First-principles data

1. Y$_6$Ge$_2$As$_3$Se (C2/m): r²SCAN imaginary part of the interband dielectric function at 0.5 eV 27, imaginary part of the interband dielectric function at 0.75 eV 18, imaginary part of the interband dielectric function at 1 eV 14, imaginary part of the interband dielectric function at 1.25 eV 11, imaginary part of the interband dielectric function at 1.5 eV 10, imaginary part of the interband dielectric function at 2 eV 8.2
2. K$_4$ZnBi$_2$ (C222$_1$): r²SCAN+rVV10 shifted to the HSE06 gap refractive index extrapolated to infinite wavelength 2.70, electronic contribution to the dielectric constant 7.29, n at 589 nm 3.68, long-wavelength Δn 0.720, birefringence at a wavelength of 589 nm 1.941, direct absorption onset at α = 1 μm⁻¹ 1.50 eV
3. Na3ThF7 (Cm): r²SCAN shifted to the HSE06 gap with spin–orbit coupling direct absorption onset at α = 1 μm⁻¹ 8.26 eV, computed optical absorption onset relative to E$_g$ 0.47 eV, direct absorption onset at α = 10 μm⁻¹ 9.19 eV, absorption coefficient at 589 nm from direct transitions 0.00 per μm, ideal PCE at 0.5 μm absorber thickness (direct transitions only) 0.0 %
4. Sc2ZrCu4Ge4 (Immm): r²SCAN unscreened intraband plasma energy 3.21 eV, smallest principal Drude plasma energy ħω_p 2.53 eV, first (lowest) plasmon energy 16.40 eV, absorptance averaged over the solar spectrum in the opaque limit 48 %, daylight transmission at 10 nm thickness 20 %, hyperbolic bandwidth 0.00 eV